Formula; Space group; Case; Functional; Remark; Result
triclinic AlGaNP; P1; uniaxial strain ε = +2.25% along [100]; r2SCAN meta-GGA; -; "strain-induced change in total energy 3.879 meV atom⁻¹; longitudinal stress in uniaxial tension (+) or compression (−) 3.709 GPa"
trigonal BiF6HgNa; P3; -; r2SCAN meta-GGA; -; static εr 24
trigonal AlGa3P4; P3m1; -; HSE06 hybrid DFT; doubtful: it includes the strain energy of another functional's geometry; ΔEf -0.6 eV/atom
hexagonal As5Mo6P; P-62m; -; HSE06 hybrid DFT; -; electronic density of states near the Fermi level (within about 0.4 eV) 0.333 states/eV per atom
tetragonal Pd2PtSc; P4/mmm; -; r2SCAN meta-GGA; -; intrinsic resistivity at 300 K 12 uOhm cm
cubic Pd7Sb; Fm-3m; -; HSE06 hybrid DFT; -; K0 171 GPa
tetragonal AgCu3; I4/mmm; -; EAM (force field); without LO-TO splitting; highest-frequency Γ mode without LO–TO splitting 228 cm⁻¹
rhombohedral CuHgSTe; R3m; -; r2SCAN meta-GGA; -; ΔEf -0.1 eV/atom
trigonal tristrontium diarsenide; P-3m1; -; DFT (PBEsol); -; atomic volume 32 A^3/atom
orthorhombic AgNaTe; Cmme; -; PBEsol+D3(BJ); doubtful: it relaxed to a cell whose proportions differ from the given one's by over 8%; ΔEf -0.3 eV/atom
tetragonal NiRuSn2V2; I-42d; -; DFT (PBEsol); -; "stiffness matrix element C33 237.3 GPa; stiffness matrix element C44 47.60 GPa; Poisson's ratio from the Hill-averaged bulk and shear moduli 0.352; isotropic aggregate VP 5.293 km/s; polycrystalline shear wave velocity 2.529 km/s; elastic-constant Debye temperature TD 329.4 K"
LaYSeTe; R3m; -; HSE12s; -; "electronic density of states near the Fermi level (within about 0.2 eV) 0.358 states/eV per atom; mean magnitude of the group velocity on the Fermi surface 4.981 10⁵ m/s"